{"compound": "gallium monosulfide (GaS)", "space_group": "R-3m", "system": "Ir atom occupying a Ga lattice site (IrGa), 1 in 14", "method": "r2SCAN+D3(BJ)", "lattice constant a [Å]": 3.605, "lattice constant c [Å]": 22.96, "mean distance from the doped site to its 4 nearest neighbours [Å]": 2.325, "change in volume per atom [%]": -0.204}
{"compound": "In2ZrF6", "space_group": "C2/m", "method": "GGA-PBEsol", "remark": "doubtful: it relaxed to a cell whose proportions differ from the given one's by over 8%", "volume [Å³/atom]": 19.1}
{"compound": "Y2NbIr4Si3", "space_group": "P-4m2", "method": "BEEF-vdW", "density of states within about 0.4 eV of the Fermi level [states/eV per atom]": 0.576}
{"compound": "ScZn2", "space_group": "P6/mmm", "system": "(11-20) surface, 8.6 Å film", "method": "r²SCAN", "surface energy [J/m2]": 1.67}
{"compound": "stibnite (antimony(III) sulfide)", "system": "vanadium atom occupying a Sb lattice site (3-fold site), 1 in 16", "method": "r2SCAN+rVV10", "lattice constant a [Å]": 11.57, "lattice constant b [Å]": 3.853, "lattice constant c [Å]": 10.79, "mean distance from the doped site to its 3 nearest neighbours [Å]": 2.472, "change in volume per atom [%]": -2.542}
{"compound": "Sn3GeO5", "space_group": "P21", "system": "neutral Sn-site vacancy (VSn) (site 3 of 3), 36-atom cell, from the pure elements", "method": "r²SCAN", "formation energy [eV]": 2.06}
{"compound": "BaMgBiH(11-20)", "space_group": "P3m1", "system": "12.0 Å film", "method": "HISS", "remark": "doubtful: it includes the strain energy of another functional's geometry", "surface energy [J/m2]": 0.59}
{"compound": "In2MnZnF6", "space_group": "Fm-3m", "system": "Fe atom occupying a Mn lattice site (FeMn), 1 in 4", "method": "PBEsol+DMFT", "largest lasting moment of a d shell in the paramagnet [μB]": 4.907, "largest instantaneous moment of a d shell [μB]": 4.917}
{"compound": "ordered Sc0.875Al0.125N", "space_group": "P2/m", "system": "neutral Sc-site vacancy (VSc) (site 2 of 5), 32-atom cell, from the pure elements", "method": "PET-OMat-S (machine-learned potential)", "formation energy [eV]": 9.35}
{"compound": "Ba3Pt7Cu2", "space_group": "R-3m", "system": "neutral Pt-site vacancy (VPt) (7-fold site), 36-atom cell", "method": "HSE12s", "density of states within about 0.4 eV of the Fermi level [states/eV per atom]": 0.251}
{"compound": "Na3Sr3As2Sb", "space_group": "P-62m", "method": "PBEsol+D3", "remark": "doubtful: it includes the strain energy of another functional's geometry", "formation energy [eV/atom]": -1.00}
{"compound": "In2Ga6P7As", "space_group": "Cm", "system": "neutral Ga-site vacancy (VGa) (site 2 of 4), 32-atom cell", "method": "r²SCAN", "theoretical widest gap near the Fermi level [eV]": 0.928, "theoretical gap between filled and empty levels [eV]": 0.000}
{"compound": "BaPdAg2In4", "space_group": "R-3m", "system": "(10-10) surface, 5.4 Å film", "method": "optPBE-vdW", "remark": "doubtful: it includes the strain energy of another functional's geometry", "surface energy [J/m2]": 0.64}
{"compound": "Ca2RuSi2(010)", "space_group": "C2/m", "system": "6.4 Å film", "method": "r2SCAN+rVV10", "density of states within about 0.2 eV of the Fermi level [states/eV per atom]": 0.471}
{"compound": "InAl3N4", "space_group": "R3m", "system": "(11-20) surface, 8.0 Å film", "method": "HSE", "surface energy [J/m2]": 1.80}
{"compound": "Mg2MnI3Br3", "space_group": "P1", "method": "GGA-PBEsol", "largest spin moment on one atom [μB]": 4.335}